We ran r²SCAN+rVV10 on rev-vdW-DF2 geometries on an ordered monolayer of the thiol C11H24S (R-SH → RS* + ½ H2, R = undecyl) on bare Cu(111) (5.21 molecules per nm², 2 per cell) (remark: not checked against measurements) and found that its substrate workfunction (WF) before SAM deposition is 4.95 eV.